Calculated properties

Formula & Symmetry & System & Functional & Result \\
\hline
Y4Au5In & P4/mmm & (110) surface, 5.0 Å film & DFT-r2SCAN & DOS near E$_{F}$ (about ±0.2 eV) 0.758 states/eV per atom \\
cesium tetrabromogallate & Pnma & $\mathrm{V_{Br}}^{0}$ center (site 1 of 3), 24-atom supercell & DFT-r2SCAN & net μ$_{spin}$ per cell 1 Bohr magnetons; maximum spin magnetic moment on a single atom 0.272 Bohr magnetons \\